DFT results

Calculations on Fe8Al3 (R-3m) with r2SCAN (remark: elastically unstable) yield a crystal density of 6.55 g cm⁻³.
With r2SCAN, we obtain for Na2CuP4O12 (C2/c) a crystal density of 2.91 g cm⁻³.
Calculations on silver indium molybdate (P-3m1) with r2SCAN yield a crystal density of 4.70 g cm⁻³.
With r²SCAN+U+rVV10, we obtain for CrP5O15 (Pc) a crystal density of 2.66 g cm⁻³.
Calculations on ZrZnGa6 (Cmmm) with r2SCAN yield a crystal density of 6.88 g cm⁻³.
Calculations on AlTiVO6 (P42nm) with r2SCAN yield a crystal density of 4.24 g cm⁻³.
In the lab, K2CrO4 (Pnma) shows a density of 2.732 g/cm³ (orthorhombic, 291 K). With r2SCAN, we obtain for potassium chromate (Pnma) (remark: elastically unstable) a crystal density of 2.79 g cm⁻³.
Calculations on KZnGaF6 (Imma) with r2SCAN yield a crystal density of 3.60 g cm⁻³.
Calculations on PrCo2In (Pmma) with r2SCAN yield a crystal density of 7.88 g cm⁻³.
With r2SCAN, we obtain for La2ZnAl3 (Fmmm) a crystal density of 4.80 g cm⁻³.
Calculations on Ca2ZnMoN4 (Pmn21) with r2SCAN (remark: elastically unstable) yield a crystal density of 4.11 g cm⁻³.
With r2SCAN, we obtain for Mg3Pt2Zn2 (C2/m) (remark: elastically unstable) a crystal density of 8.99 g cm⁻³.